Simulation summary

According to r²SCAN+rVV10, an orthorhombic (Pca2_1) ZrO2(001) ferroelectric capacitor with N-terminated TiN(111) electrodes at zero bias (8 cation planes thick, rock-salt TiN strained to fit the film, abrupt single-domain model, polarization counted from cubic fluorite, at the interface that the polarization points toward) (remark: not checked against measurements; an electrode reconstructed; the film reconstructed here) has an areal density of contacts from the film's O to the electrode's Ti of 1.3 per nm², a shortest length of contacts from the film's O to the electrode's Ti of 2.03 Å, a mean length of contacts from the film's O to the electrode's Ti of 2.03 Å, an areal density of contacts from the film's Zr to the electrode's N of 13.8 per nm², a shortest length of contacts from the film's Zr to the electrode's N of 2.27 Å and a mean length of contacts from the film's Zr to the electrode's N of 2.57 Å.